Simulation summary

When Dy5NiPb3 (space group P63/mcm, #193) is calculated with r²SCAN, the colour CIELAB (L*) is 73, the colour CIELAB (a*) is 3, the colour CIELAB (b*) is -5 and the colour CIELAB (C*) is 6.
When BMo4Si (space group P4/mcc, #124) is calculated with r²SCAN, the colour CIELAB (L*) is 80, the colour CIELAB (a*) is 1, the colour CIELAB (b*) is 3 and the colour CIELAB (C*) is 3.
When Si5V6 (space group Ibam, #72) is calculated with r²SCAN, the colour CIELAB (L*) is 77, the colour CIELAB (a*) is -1, the colour CIELAB (b*) is 3 and the colour CIELAB (C*) is 3.
We ran r²SCAN on AlMn3Ti2 (space group P63/mmc, #194) and found that its colour CIELAB (L*) is 80, its colour CIELAB (a*) is 0.00, its colour CIELAB (b*) is 4 and its colour CIELAB (C*) is 4.
When Ag4In8Sr (space group I4/mmm, #139) is calculated with r²SCAN, the colour CIELAB (L*) is 90, the colour CIELAB (a*) is 1, the colour CIELAB (b*) is 0.00 and the colour CIELAB (C*) is 1.
We ran r²SCAN on As2Sb3Sc6Te (space group C2/m, #12) and found that its colour CIELAB (L*) is 69, its colour CIELAB (a*) is 2, its colour CIELAB (b*) is -4 and its colour CIELAB (C*) is 5.
We ran r²SCAN on MgRuSi (space group Fmmm, #69) and found that its colour CIELAB (L*) is 65, its colour CIELAB (a*) is 2, its colour CIELAB (b*) is -7 and its colour CIELAB (C*) is 7.
We ran r²SCAN on Ag5Sc6Zn (space group Cmmm, #65) and found that its colour CIELAB (L*) is 67, its colour CIELAB (a*) is 8, its colour CIELAB (b*) is -3 and its colour CIELAB (C*) is 8.
When Pt2Sc3Si3 (space group Cmcm, #63) is calculated with r²SCAN, the colour CIELAB (L*) is 73, the colour CIELAB (a*) is 1, the colour CIELAB (b*) is 1 and the colour CIELAB (C*) is 1.
When As2CaCuPd (space group I-4m2, #119) is calculated with r²SCAN, the colour CIELAB (L*) is 73, the colour CIELAB (a*) is 2, the colour CIELAB (b*) is 3 and the colour CIELAB (C*) is 3.
When HfIr (space group P21/m, #11) is calculated with r²SCAN, the colour CIELAB (L*) is 76, the colour CIELAB (a*) is 1, the colour CIELAB (b*) is 5 and the colour CIELAB (C*) is 5.
When Y3Zn2Al4 (space group C2/m) is calculated with r²SCAN, the colour CIELAB (L*) is 71, the colour CIELAB (a*) is 5, the colour CIELAB (b*) is -5 and the colour CIELAB (C*) is 7.
We ran r²SCAN on Au3In4N5Sr8 (space group Immm, #71) and found that its colour CIELAB (L*) is 70, its colour CIELAB (a*) is 3, its colour CIELAB (b*) is -2 and its colour CIELAB (C*) is 4.
When Al4Au4Ba (space group P42/nmc, #137) is calculated with r²SCAN, the colour CIELAB (L*) is 81, the colour CIELAB (a*) is 3, the colour CIELAB (b*) is 1 and the colour CIELAB (C*) is 3.
We ran r²SCAN on CuGa5Sc6 (space group Cmmm, #65) and found that its colour CIELAB (L*) is 79, its colour CIELAB (a*) is 1, its colour CIELAB (b*) is 3 and its colour CIELAB (C*) is 4.
When AuGe3Te4 (space group Amm2, #38) is calculated with r²SCAN+rVV10, the colour CIELAB (L*) is 88, the colour CIELAB (a*) is 0.00, the colour CIELAB (b*) is -2 and the colour CIELAB (C*) is 2.
When InTe2Zr (space group P-3m1, #164) is calculated with r²SCAN+rVV10, the colour CIELAB (L*) is 64, the colour CIELAB (a*) is 12, the colour CIELAB (b*) is 1 and the colour CIELAB (C*) is 12.
When Pd2Sc5 (space group Cccm, #66) is calculated with r²SCAN, the colour CIELAB (L*) is 77, the colour CIELAB (a*) is 0.00, the colour CIELAB (b*) is 8 and the colour CIELAB (C*) is 8.
When IrLa6Rh (space group P-31c, #163) is calculated with r²SCAN, the colour CIELAB (L*) is 78, the colour CIELAB (a*) is 1, the colour CIELAB (b*) is 6 and the colour CIELAB (C*) is 6.
We ran r²SCAN on La2NiP2 (space group P63/mmc, #194) and found that its colour CIELAB (L*) is 70, its colour CIELAB (a*) is 3, its colour CIELAB (b*) is 10 and its colour CIELAB (C*) is 11.
When AuNiSn2Sr (space group P4/nmm, #129) is calculated with r²SCAN, the colour CIELAB (L*) is 81, the colour CIELAB (a*) is 0.00, the colour CIELAB (b*) is 14 and the colour CIELAB (C*) is 14.
We ran r²SCAN on CaPtRhY (space group P4mm, #99) and found that its colour CIELAB (L*) is 83, its colour CIELAB (a*) is 0.00, its colour CIELAB (b*) is 15 and its colour CIELAB (C*) is 15.
When Mo2NbTi6 (space group P-3m1, #164) is calculated with r²SCAN, the colour CIELAB (L*) is 80, the colour CIELAB (a*) is 2, the colour CIELAB (b*) is 4 and the colour CIELAB (C*) is 4.
When Ba6Mg5Sr (space group Immm, #71) is calculated with r²SCAN, the colour CIELAB (L*) is 75, the colour CIELAB (a*) is 3, the colour CIELAB (b*) is 2 and the colour CIELAB (C*) is 4.